When NaICl4 (space group C2/c, monoclinic) is calculated with r2SCAN+rVV10, the average QTAIM charge of Na is 0.88 e, the average QTAIM charge of I is 1.15 e and the average QTAIM charge of Cl is -0.51 e.
When TmRh4B4 (space group Ccce) is calculated with r2SCAN, the average QTAIM charge of Tm is 1.79 e, the average QTAIM charge of Rh is -0.34 e and the average QTAIM charge of B is -0.11 e.
When Sr2PtGa3 (space group P-6m2) is calculated with r2SCAN, the average QTAIM charge of Sr is 1.40 e, the average QTAIM charge of Pt is -1.54 e and the average QTAIM charge of Ga is -0.42 e.
We ran r2SCAN+rVV10 on C14H10O2N4 (space group P-1, triclinic) and found that its average QTAIM charge of C is 0.48 e, its average QTAIM charge of H is 0.09 e, its average QTAIM charge of O is -1.19 e and its average QTAIM charge of N is -1.29 e.